Computed values

r²SCAN gives a (0 1 0)-oriented surface of copper germanium sulfide (Cu2GeS3) (Fdd2, no. 43) (5.6 Å film) a surface formation energy of 0.45 J m⁻².

r²SCAN gives a (0 0 1)-oriented surface of Zr4NbC4 (I4/m, no. 87) (7.0 Å film) a surface formation energy of 1.73 J m⁻².

r²SCAN gives a (0 1 0)-oriented surface of ordered In0.5Ga0.5Sb (Pmn2_1, no. 31) (18.0 Å film) a surface formation energy of 0.47 J m⁻².

HSE06 gives a (10-11)-oriented surface of Mg3Zr2 (R-3m, no. 166) (11.0 Å film) (remark: doubtful: it includes the strain energy of another functional's geometry) a surface formation energy of 1.27 J m⁻².

MS0 gives a (0 1 0)-oriented surface of In2CrTeO8 (Cmmm, no. 65) (10.3 Å film) (remark: doubtful: it includes the strain energy of another functional's geometry) a surface formation energy of 0.62 J m⁻².

SevenNet-0 (machine-learned potential) predicts that a (11-20)-oriented surface of Nb2CN (P6_3/mmc, no. 194) (6.2 Å film) has a surface formation energy of 1.91 J m⁻².

r²SCAN+D4 gives a (0001)-oriented surface of hcp calcium (19.2 Å film) (remark: doubtful: it includes the strain energy of another functional's geometry) a surface formation energy of 0.53 J m⁻².

EAM (force field) predicts that the (110) surface of FeCo2 (C2/m) (13.6 Å film) has a surface formation energy of 2.08 J m⁻².